DFT results

SiS$_{2}$ (010) grown on K$_{2}$MgH$_{4}$ (001)
functional: r2SCAN+rVV10 with HSE06 band edges
valence offset (film less substrate): -2.62 eV
conduction offset (film less substrate): -3.35 eV

P4/mmm TiAl(101) on Cmc21 Ag5SbS4(110)
functional: r2SCAN+rVV10
shortest distance across: 2.31 Å
interface dipole: -0.755 eV

Mo0.5W0.5S2 on BiTeI
functional: r2SCAN+rVV10
binding energy: 13.6 meV/Å²
spacing: 3.52 Å
interface dipole: 0.0443 eV

LaCuO$_{2}$ (01-12) covered by PdCu$_{3}$ (100)
functional: r2SCAN+rVV10
remark: this method failed a lab check: work of separation
work of separation: 1.31 J/m²

ZrRuGe in Ima2, no. 46
functional: r²SCAN
bulk modulus: 193 GPa

tetragonal YSi$_{2}$ (001)/Cu$_{2}$ZnGeSe$_{4}$ (001)
functional: r2SCAN+rVV10 with HSE06 band edges
remark: this method failed a lab check: a barrier's change between two metals on one substrate
electron barrier: 0.134 eV
hole barrier: 0.662 eV

I4/mmm WSi2(001) on P21/c La2SiO5(100), fit 2
functional: r2SCAN+rVV10
shortest distance across: 1.74 Å
interface dipole: 2.85 eV

Mg (10-10) covered by cubic TaN (100)
functional: r2SCAN+rVV10
work of separation: 1.59 J/m²
shortest distance across: 2.09 Å
contact potential: -0.515 eV

HfB$_{2}$ (10-11)/InSb (110)
functional: r2SCAN+rVV10 with HSE06 band edges
remark: this method failed a lab check: a barrier's change between two metals on one substrate
electron barrier: -0.388 eV
hole barrier: 0.477 eV

LiOH (001) grown on SnO$_{2}$ (100)
functional: r2SCAN+rVV10 with HSE06 band edges
valence offset (film less substrate): 2.39 eV
conduction offset (film less substrate): 5.73 eV

Ca$_{2}$SnO$_{4}$ (010) grown on ZrSiO$_{4}$ (100)
functional: r2SCAN+rVV10 with HSE06 band edges
valence offset (film less substrate): 0.147 eV
conduction offset (film less substrate): -1.87 eV

MgI$_{2}$ (0001) grown on SrSb$_{2}$O$_{6}$ (10-11)
functional: r2SCAN+rVV10 with HSE06 band edges
valence offset (film less substrate): 1.81 eV
conduction offset (film less substrate): 1.09 eV